compound; symmetry; system; theory; ionization potential [eV]
monoclinic V2O5; C2/m; atomically thin sheet, 1L; r2SCAN meta-GGA; 9.11
monoclinic CuF3; C2/m; atomically thin sheet, 1L; rVV10; 9.61
monoclinic AsP; P2/m; atomically thin sheet, 2L; PBEsol+D3(BJ); 5.20
trigonal LiBaAlF6(11-20) slab; P312; 10.3 Å thin film; SCAN+rVV10; 8.30
monoclinic SiSn(100) slab; C2; 3.8 Å layer with hydrogen surface passivation; GGA-PBEsol; 5.82
orthorhombic Li2SnO3(100) slab; Cmc2_1; 15.1 Å thin film; HSE06@PBE; 7.48
orthorhombic SnSi3(010) slab; Imm2; 6.6 Å layer with hydrogen surface passivation; r2SCAN meta-GGA; 4.58
antiferroelectric NaCN(001) slab; -; 19.4 Å thin film; MS1; 7.55